DFT results

Al8CuAg3 (C222) by DFT (r2SCAN) -> mass density 5.016 g cm⁻³, mean distance to the closest neighbouring atom 2.609 Å, a-axis lattice constant 5.169 Å, length of lattice vector b 8.789 Å, unit-cell edge length c 8.788 Å, average distance from the Al site to its first coordination shell 2.964 Å
PbHf2SiO8 (I-4m2) by DFT (PBEsol) -> mass density 8.186 g cm⁻³, mean distance to the closest neighbouring atom 1.879 Å, a-axis lattice constant 6.714 Å, unit-cell edge length c 6.483 Å, average distance from the Hf site to its first coordination shell 2.137 Å
pyrite-type platinum diphosphide (Pa-3) by DFT (PBE) -> mass density 8.985 g cm⁻³, mean distance to the closest neighbouring atom 2.268 Å, a-axis lattice constant 5.749 Å, average P-site bond length (4 nearest neighbors) 2.359 Å; vs experimental value: density 9.25 g/cm³ (pyrite), a = 5.69 Å (C2 (pyrite type), diffraction)
Zr4S5Se3 (Pm) by PBE+D3(BJ) -> mass density 4.610 g cm⁻³, mean distance to the closest neighbouring atom 2.581 Å, a-axis lattice constant 6.357 Å, length of lattice vector b 3.675 Å, unit-cell edge length c 11.75 Å, conventional unit-cell parameter β 90.29 °
Co3O2F4 (Pmn2_1) by DFT (PBE) (remark: not the ground state) -> mass density 4.980 g cm⁻³, mean distance to the closest neighbouring atom 1.885 Å, a-axis lattice constant 9.326 Å, length of lattice vector b 4.542 Å, unit-cell edge length c 4.484 Å, average Co-site bond length (6 nearest neighbors) 1.989 Å
β-trimagnesium diarsenide (P-3m1) by DFT (PBEsol) -> mass density 3.520 g cm⁻³, mean distance to the closest neighbouring atom 2.665 Å, a-axis lattice constant 4.261 Å, unit-cell edge length c 6.684 Å, average As-site bond length (7 nearest neighbors) 2.753 Å; vs experimental value: a = 4.264, c = 6.738 Å (La2O3 type); Mg3As2 (phase not stated): density 3.148 g/cm³ (298 K, cubic)
GaIn2AsSb2 (C2/m), C2 ordering, 50% unlike pairs by DFT (PBEsol) -> mass density 7.004 g cm⁻³, mean distance to the closest neighbouring atom 2.791 Å, a-axis lattice constant 7.022 Å, length of lattice vector b 12.19 Å, unit-cell edge length c 7.218 Å, conventional unit-cell parameter β 108.5 °
Co6Mn (P-3m1) by DFT (PBEsol) -> mass density 9.498 g cm⁻³, mean distance to the closest neighbouring atom 2.409 Å, a-axis lattice constant 2.449 Å, unit-cell edge length c 27.51 Å, average Mn-site bond length (12 nearest neighbors) 2.416 Å
ZrSiC2 (P63mc) by DFT (PBEsol) -> mass density 4.508 g cm⁻³, mean distance to the closest neighbouring atom 1.951 Å, a-axis lattice constant 3.354 Å, average Zr-site bond length (4 nearest neighbors) 2.135 Å
scandium(III) nitride (ScN) (P-6m2) by DFT (PBE) -> mass density 4.150 g cm⁻³, mean distance to the closest neighbouring atom 2.283 Å, a-axis lattice constant 3.105 Å, unit-cell edge length c 2.826 Å, shortest Sc nearest-neighbor distance 2.283 Å; vs experimental value: ScN (Fm-3m): density 4.2 g/cm³
Hg3Os4Si3 (C2/m) by DFT (PBEsol) -> mass density 14.10 g cm⁻³, mean distance to the closest neighbouring atom 2.527 Å, a-axis lattice constant 13.90 Å, length of lattice vector b 2.892 Å, unit-cell edge length c 9.044 Å, conventional unit-cell parameter β 110.4 °
ZnMgSi2O6 (R3) by DFT-LDA -> mass density 4.616 g cm⁻³, mean distance to the closest neighbouring atom 1.806 Å, a-axis lattice constant 4.721 Å, unit-cell edge length c 13.52 Å, average Si-site bond length (6 nearest neighbors) 1.792 Å
Sn3HfO8 (Cm) by DFT (PBEsol) -> mass density 6.458 g cm⁻³, mean distance to the closest neighbouring atom 1.994 Å, a-axis lattice constant 13.02 Å, length of lattice vector b 3.973 Å, unit-cell edge length c 6.887 Å, conventional unit-cell parameter β 107.0 °
Rb2SiBrI5 (I4mm) by DFT (PBEsol) -> mass density 4.474 g cm⁻³, mean distance to the closest neighbouring atom 2.878 Å, a-axis lattice constant 7.891 Å, unit-cell edge length c 10.89 Å, average Rb-site bond length (12 nearest neighbors) 3.917 Å
galena (PbS) (Fm-3m), +2.25% biaxial strain in the (001) plane by DFT (PBE) -> mass density 7.080 g cm⁻³, mean distance to the closest neighbouring atom 2.982 Å, d_min(S–first shell) 2.982 Å, longest center-to-vertex distance in the S coordination polyhedron 3.067 Å, perpendicular strain ε⊥ along the (001) normal -0.582 %; vs experimental value: unstrained PbS (cubic, Fm-3m): density 7.5 g/cm³
GaIn2P3 (Imm2) by DFT-LDA -> mass density 4.727 g cm⁻³, mean distance to the closest neighbouring atom 2.401 Å, a-axis lattice constant 4.013 Å, length of lattice vector b 12.05 Å, unit-cell edge length c 5.697 Å, average P-site bond length (4 nearest neighbors) 2.464 Å
wurtzite cadmium monosulfide (P6_3mc) by DFT (r2SCAN) -> mass density 4.708 g cm⁻³, mean distance to the closest neighbouring atom 2.547 Å, a-axis lattice constant 4.168 Å, unit-cell edge length c 6.774 Å, average Cd-site bond length (4 nearest neighbors) 2.548 Å; vs experimental value: density 4.82 g/cm³ (greenockite, hexagonal), a = 4.135, c = 6.749 Å (wurtzite, from (10-10) surface unit mesh, LEED intensity analysis)
Al2CuCo (P4/mmm) by DFT (PBE) -> mass density 5.878 g cm⁻³, mean distance to the closest neighbouring atom 2.503 Å, a-axis lattice constant 2.878 Å, unit-cell edge length c 6.018 Å, average Cu-site bond length (8 nearest neighbors) 2.590 Å
LiF (Fm-3m) by DFT (PBEsol) -> mass density 2.686 g cm⁻³, mean distance to the closest neighbouring atom 2.001 Å, a-axis lattice constant 4.003 Å, average F-site bond length (6 nearest neighbors) 2.001 Å; vs experimental value: density 2601 kg/m³ (298 K), a = 4.017 Å
InLu2Mg (Fm-3m) by DFT (PBEsol) -> mass density 8.519 g cm⁻³, mean distance to the closest neighbouring atom 3.140 Å, a-axis lattice constant 7.252 Å, average In-site bond length (8 nearest neighbors) 3.140 Å
Bi2SnS2Te2 (I-4m2) by DFT (PBE) -> mass density 6.684 g cm⁻³, mean distance to the closest neighbouring atom 2.936 Å, a-axis lattice constant 6.126 Å, unit-cell edge length c 11.33 Å, average Bi-site bond length (6 nearest neighbors) 3.046 Å
titanium(IV) oxide (TiO2) (P3_121) by DFT (PBEsol) -> mass density 2.244 g cm⁻³, mean distance to the closest neighbouring atom 1.808 Å, a-axis lattice constant 5.712 Å, unit-cell edge length c 6.273 Å, average Ti-site bond length (4 nearest neighbors) 1.808 Å; vs experimental value: TiO2 (rutile, P42/mnm): density 4.26 g/cm³ (white pigment)
cubic perovskite WSrO3 by DFT (r2SCAN) -> mass density 8.348 g cm⁻³, mean distance to the closest neighbouring atom 2.161 Å, a-axis lattice constant 3.991 Å, average Sr-site bond length (12 nearest neighbors) 2.822 Å
Al2YScO6 (I-42m) by DFT (PBEsol) -> mass density 4.885 g cm⁻³, mean distance to the closest neighbouring atom 1.935 Å, a-axis lattice constant 5.142 Å, unit-cell edge length c 7.297 Å, average Sc-site bond length (12 nearest neighbors) 2.585 Å
Al3YN4 (Cmmm) by DFT (PBE) -> mass density 4.626 g cm⁻³, mean distance to the closest neighbouring atom 2.093 Å, a-axis lattice constant 6.141 Å, length of lattice vector b 8.572 Å, unit-cell edge length c 3.081 Å, average Al-site bond length (6 nearest neighbors) 2.129 Å
potassium metaniobate (KNbO3) (Pm-3m), (001) in-plane biaxial strain of +1% by DFT (PBEsol) -> mass density 4.643 g cm⁻³, mean distance to the closest neighbouring atom 2.165 Å, d_min(K–first shell) 2.828 Å, longest center-to-vertex distance in the K coordination polyhedron 2.847 Å, perpendicular strain ε⊥ along the (001) normal -0.347 %; vs experimental value: unstrained KNbO3 (cubic perovskite, Pm-3m): density 4.634 g/cm³ (calculated from crystal structure)
Nb2CAs (Pmc2_1), at 4.5 GPa by DFT (r2SCAN) -> mass density 7.220 g cm⁻³, mean distance to the closest neighbouring atom 2.177 Å, average As-site bond length (4 nearest neighbors) 2.592 Å; vs experimental value: Nb2CAs (P63/mmc) at ambient pressure: density 8.05 g/cm³
Sn2GaY2Sb (Amm2) by DFT (PBE) -> mass density 6.469 g cm⁻³, mean distance to the closest neighbouring atom 3.024 Å, a-axis lattice constant 6.421 Å, length of lattice vector b 4.397 Å, unit-cell edge length c 11.03 Å, average Sb-site bond length (9 nearest neighbors) 3.269 Å
TiHfSrBaO6 (P4/nmm) by DFT (PBE) -> mass density 6.658 g cm⁻³, mean distance to the closest neighbouring atom 2.175 Å, a-axis lattice constant 5.796 Å, unit-cell edge length c 8.127 Å
GaSc2N3 (Immm) by DFT (PBE) -> mass density 5.061 g cm⁻³, mean distance to the closest neighbouring atom 2.193 Å, a-axis lattice constant 3.143 Å, length of lattice vector b 4.515 Å, unit-cell edge length c 9.324 Å, average Ga-site bond length (6 nearest neighbors) 2.207 Å
alpha-manganese monotelluride by DFT (PBE) (remark: not the ground state) -> mass density 6.636 g cm⁻³, mean distance to the closest neighbouring atom 2.852 Å, a-axis lattice constant 4.222 Å, average Mn-site bond length (8 nearest neighbors) 2.878 Å; vs experimental value: density 6 g/cm³ (hexagonal, 298 K), a = 4.12, c = 6.7 Å (NiAs type, composition may deviate from nominal)
MoSb2 (Pnnm) by DFT (PBEsol) -> mass density 8.182 g cm⁻³, mean distance to the closest neighbouring atom 2.693 Å, a-axis lattice constant 6.300 Å, length of lattice vector b 6.876 Å, unit-cell edge length c 3.181 Å, average Mo-site bond length (6 nearest neighbors) 2.710 Å